Calculated properties

compound, symmetry, system, measured, functional, result
Pd7AuAl8, Cm, -, -, DFT (r2SCAN), density of states N(E) averaged over approximately EF ± 0.4 eV 0.355 states/eV per atom
Al₂Cu₃Ni₃, R3m, -, -, DFT (r2SCAN), density of states N(E) averaged over approximately EF ± 0.4 eV 0.518 states/eV per atom
MnRh2TeO8, P2/m, "neutral Mn-on-Rh antisite, 24-atom cell", -, DFT (r2SCAN), density of states N(E) averaged over approximately EF ± 0.4 eV 0.276 states/eV per atom; spin polarization near the Fermi level 56.59 %; total spin moment ms of the cell 10 Bohr magnetons; highest spin moment of any atom 3.083 Bohr magnetons
Pb₃Zr₅Te, P6₃/mcm, "neutral lead-site vacancy, supercell of 36 atoms", -, DFT (r2SCAN), density of states N(E) averaged over approximately EF ± 0.4 eV 0.582 states/eV per atom
Ag2SnSbTe4, P2/m, -, -, HSE03, density of states N(E) averaged over approximately EF ± 0.4 eV 0.246 states/eV per atom
hP12-WB2, P63/mmc, "Pd substituting for W, 25% Pd", -, BEEF-vdW, density of states N(E) averaged over approximately EF ± 0.4 eV 0.243 states/eV per atom
TaSi₂, P3₁12, "vanadium replacing tantalum, sublattice concentration 1/9", -, DFT-PBEsol, density of states N(E) averaged over approximately EF ± 0.4 eV 0.323 states/eV per atom
Cu₅PtCo₂, Cmmm, "ruthenium replacing cobalt (next to 2 Co and 10 Cu), sublattice concentration 1/8", -, DFT (r2SCAN), density of states N(E) averaged over approximately EF ± 0.4 eV 0.581 states/eV per atom; spin polarization near the Fermi level -48.32 %; highest spin moment of any atom 2.062 Bohr magnetons
SnPd₈Pt₂, P1̄, "neutral platinum-site vacancy, supercell of 33 atoms", -, SOGGA11, density of states N(E) averaged over approximately EF ± 0.4 eV 1.188 states/eV per atom
Sn4Se3STe4, Cm, -, -, DFT (LDA), density of states N(E) averaged over approximately EF ± 0.4 eV 0.306 states/eV per atom
AgCuZnGeTe4, I-4, "Cd substituting for Zn, 1 in 5", -, DFT-PBEsol, density of states N(E) averaged over approximately EF ± 0.4 eV 0.184 states/eV per atom
trirutile Fe₂TeO₆, -, -, "ordered moment 4.2 μB (tetragonal, for Fe, neutron diffraction)", DFT (r2SCAN), density of states N(E) averaged over approximately EF ± 0.4 eV 0.061 states/eV per atom; spin polarization near the Fermi level 11.83 %; highest spin moment of any atom 4.174 Bohr magnetons